## fluorinated wurtzite ZnO(0001), with 5.6 bridging F per nm², C atom (in C2H3O2; bonded to 2 O and C) of reacted acetic acid (split into C2H3O2 (on Zn) and H (on F)), coverage 0.92 × 10¹⁴ cm⁻²
r²SCAN+rVV10 results
remark: the slab has an unscreened polarization field; other products may be lower
minimum C–O bond length: 1.26 angstrom
distance from C to its farthest bonded O neighbor: 1.29 angstrom
C–C bond length: 1.49 angstrom
z coordinate relative to the highest non-hydrogen atom of the slab without adsorbate: 1.1 angstrom